Simulation summary

When TlPuGeS4 [P-1, #2] is calculated with r2SCAN+rVV10, the other spins edge below the valence band top is 0.96 eV and the other spins edge above the conduction band bottom is 0.71 eV.
When Mg3FeAl8Si10O36 [C2] is calculated with r2SCAN+U, the other spins edge below the valence band top is 1.37 eV and the other spins edge above the conduction band bottom is 0.28 eV.